DFT results

Task: estimate the r²SCAN with HSE06 band edges result for B replacing C in 4H-SiC (2a (0, 0, 0.19)).
Answer: unpaired electrons (charge 0) 1 and unpaired electrons (charge -1) 0.00

Q: What does r²SCAN with HSE06 band edges give for Si on Zn's site in Zn2Si2AsP3 (C2)?
A: The unpaired electrons (charge +2) is 0.00, the unpaired electrons (charge +1) is 1 and the unpaired electrons (charge 0) is 0.00.